zincite (ZnO), Sb_Zn, 1E20 defects/cc, defect charge +3, free-carrier scattering off by HSE06 (partly with r²SCAN force constants) + T-matrix and Boltzmann transport (remark: the same calculation in r2SCAN missed its lab check on dopants that give free carriers; the defect's scattering is probably a little low; the change in the bonds probably reaches beyond the atoms calculated; the longest shear waves are probably too slow) => mean phonon-defect scattering rate from the force-constant change alone (0.5 THz) 0.14 ns⁻¹, mean phonon-defect scattering rate from the force-constant change alone (1 THz) 1.7 ns⁻¹
Ga dangling bond (backed by three N) with Ge in place of the Ga near the interface of SiO2 on the polar faces of GaN, 0.7 Å deep in GaN, interface 1, Ga-face (0001) GaN/SiO₂ by HSE (remark: one site in one model; this method missed its lab check) => transition level above valence band of GaN (+2/+1) 1.17 eV, transition level above valence band of GaN (+1/0) 1.86 eV
a-InGaZnO₄ (cooling rate 3 K/ps), O atom (bonded to 2 Ga and 1 Zn; 2.70 Å from the defect) at interstitial H (charge +1; as a hydroxyl; nearest metals Zn at 2.4 Å, Zn at 2.5 Å, In at 2.7 Å, Ga at 2.7 Å and Zn at 2.8 Å) by r²SCAN (remark: not checked against measurements; a learned potential made the glass; includes a lasting rearrangement of the glass; without the cell's charged background, about 0.2 eV higher per unit of positive charge; with the core hole its sign may differ) => initial-state O 1s binding-energy shift (relative to its element's mean in the defect-free film) 0.07 eV, initial-state O 1s binding-energy shift (relative to the same atom without the defect) 0.03 eV
hydroxylated monoclinic HfO2(-111), with 2.3 terminal OH and 2.3 bridging OH per nm², C atom (bonded to H, 2 C and Ru; one of 4 alike) of intact adsorbed tricarbonyl(1,3-cyclohexadiene)ruthenium, coverage 0.76 per nm² by r²SCAN on r²SCAN+rVV10 geometries => Bader charge of C (ground state) -0.15 e, Bader charge of C (with the core hole, counting its charge) -1.14 e, adsorbate's gain of Bader electrons with the core hole (which overstates the charge transfer) 0.07, range of the initial-state C 1s shifts over the like atoms (highest less lowest) 0.40 eV
K-Au-In compound KAu₄In₂ [I4/mcm], r2SCAN-relaxed structure by LAK + Boltzmann transport with a constant relaxation time (remark: the same calculation in r2SCAN missed its lab check on Hall coefficients for a constant mean free path; so anisotropic that a polycrystal's value can lie far from the mean) => ordinary weak-field Hall coefficient at 295 K (negative if electron-like) (field along a) -1.08 ×10⁻¹⁰ m³/C, ordinary weak-field Hall coefficient at 295 K (negative if electron-like) (field along c) 10.6 ×10⁻¹⁰ m³/C, ordinary weak-field Hall coefficient at 295 K (negative if electron-like) (averaged over directions) 2.80 ×10⁻¹⁰ m³/C
Hf-Ir compound Hf₅Ir₃ [P6₃/mcm], r2SCAN-relaxed structure by PBEsol + Boltzmann transport with a constant relaxation time (remark: the same calculation in r2SCAN missed its lab check on Hall coefficients for a constant mean free path; so anisotropic that a polycrystal's value can lie far from the mean) => ordinary weak-field Hall coefficient at 295 K (negative if electron-like) (field along a) 3.15 ×10⁻¹⁰ m³/C, ordinary weak-field Hall coefficient at 295 K (negative if electron-like) (field along c) -17.1 ×10⁻¹⁰ m³/C, ordinary weak-field Hall coefficient at 295 K (negative if electron-like) (averaged over directions) -3.59 ×10⁻¹⁰ m³/C
layered hexagonal AlN doped with 4.17 cat% B, held flat, wz (0001) in-plane lattice, ε_∥ = +1%, 1 SQS, Al₄₆B₂N₄₈ by LDA (remark: not checked against measurements) => energy relative to the wurtzite film 334.0 meV per formula unit
gaseous Ni(CO)3(PF3), name: tricarbonyl(trifluorophosphine)nickel by ωB97X-D3(BJ) => Hirshfeld charge on the Ni atom -0.11 e, Hirshfeld charge on each carbonyl ligand 0.02 e, Hirshfeld charge on the trifluorophosphine ligand 0.06 e
isolated neutral F–Zr diatomic system, most stable electronic state found, E = 0 for the dissociated atoms by scalar-relativistic ωB97M-V (remark: not checked against measurements) => interaction energy (0.15 Å apart) 11792.3 eV, interaction energy (0.2 Å apart) 6927.9 eV, interaction energy (0.25 Å apart) 4358.9 eV, interaction energy (0.3 Å apart) 2852.7 eV, interaction energy (0.35 Å apart) 1939.4 eV, interaction energy (0.4 Å apart) 1368.1 eV
Pca2_1 ZrO₂ (001) slab in vacuum (6 cation layers), 1 N on O sites at the positive face and as many added H⁺ at the negative face per 27 Å² cell, polar c axis by r²SCAN+rVV10 (remark: not checked against measurements) => polar displacement in the film's middle as a share of the bulk's (along the bulk's direction) 109 %, polar displacement of the cations relative to the anions in the film's middle (in-plane magnitude) 0.015 Å, polar displacement of the cations relative to the anions in the film's middle (toward the positive face) 0.316 Å
niobium phosphide NbP [I4₁md] by PBEsol on rescaled r²SCAN geometries (remark: not checked against measurements) => bulk ballistic conductance per area at 300 K (along [1-10]) 0.0720 ×10¹⁵ S/m²
a-GaZnO (Ga:Zn = 1:2), O atom (bonded to 1 Ga and 3 Zn at 1.85 to 2.07 Å), quenched sample no. 1, free of defects by r²SCAN with semicore states (remark: such values missed their lab check; a learned potential made the glass) => quadrupole coupling C_Q of ¹⁷O -2.35 MHz